Simulation summary

We ran r²SCAN on Zr2CN (Fd-3m) and found that its bulk modulus B0 is 248 GPa.